First-principles data

compound, symmetry, system, experiment, functional, formation enthalpy [eV atom⁻¹]
NaGaGeSe4, "I-4, tetragonal", -, -, r2SCAN+rVV10, -0.7
As2Se2S, "Pnma, orthorhombic", -, -, r2SCAN+rVV10, -0.1
Cr2Rh2C, "R-3m, rhombohedral", -, -, r2SCAN meta-GGA, 0.0
ZnTa2N4, "Cc, monoclinic", nonmagnetic calculation, -, r2SCAN meta-GGA, -1.0
PrTa2N4, "Cmcm, orthorhombic", -, -, r2SCAN meta-GGA, -1.4
Ga2Te3, "Cc, monoclinic", -, "Ga2Te3 (α, F-43m): formation enthalpy -239 kJ/mol, or -0.495 eV/atom", vdW-DF3-opt2, -0.3
CdBeSe2, I-42d, -, -, r2SCAN meta-GGA, -0.8
YHf3N4, Cmmm, -, -, r2SCAN meta-GGA, -1.9
K2MoS4, Pnma, -, -, r2SCAN meta-GGA, -1.1
LaPd5Ge3, "Cmcm, orthorhombic", -, -, r2SCAN meta-GGA, -0.7
Ti2CCl2, P-3m1, -, -, r2SCAN meta-GGA, -1.6
Zr3N2, R-3c, -, -, r2SCAN+rVV10, -1.6
Cu2CdGeTe2S2, "C2, monoclinic", -, -, r2SCAN meta-GGA, -0.3
CsAgTe3, "C2/c, monoclinic", -, -, r2SCAN meta-GGA, -0.5
Sc3Pt2In3, P-62m, -, -, r2SCAN+rVV10, -1.0
ZrSnO4, P2/c, -, -, HSE06 hybrid DFT, -2.6
RbFeBP2O8(OH), "P2_1/c, monoclinic", -, -, r2SCAN+U, -2.3
Co5B2P, I4/mcm, -, -, r2SCAN+rVV10, -0.3
Ca3Ni3Ga8, "Immm, orthorhombic", -, -, r2SCAN meta-GGA, -0.5
Ne63Cl, "Fm-3m, cubic", -, -, rev-vdW-DF2, 0.0
Ag2HgSiSe2S2, C2, -, -, r2SCAN+rVV10, -0.3
Nd2BC, "C2/m, monoclinic", -, -, r2SCAN+D4, -0.4
SrO, "P6_3/mmc, hexagonal", -, SrO (Fm-3m): formation enthalpy -141.2 kcal/mol, r2SCAN meta-GGA, -2.9
CoAl2, Fm-3m, -, -, r2SCAN meta-GGA, -0.2
Zr8C7, "Fm-3m, cubic", -, -, r2SCAN meta-GGA, -1.0
Zr16PtAs15, "Im-3m, cubic", -, -, r2SCAN meta-GGA, -1.3
BaSn2O3, "C2/c, monoclinic", -, -, HSE06 hybrid DFT, -1.8
KLaW2O8, "C2/m, monoclinic", -, -, r2SCAN+rVV10, -2.8
Zr2Ga3, "Fdd2, orthorhombic", -, -, r2SCAN meta-GGA, -0.7
Y12MgCo5, Immm, -, -, r2SCAN meta-GGA, -0.1
Gd12Nb3VO28, "C2/m, monoclinic", -, -, r2SCAN meta-GGA, -3.5
Mg16Ge7Si8CN32, "Cm, monoclinic", -, -, r2SCANh, -0.9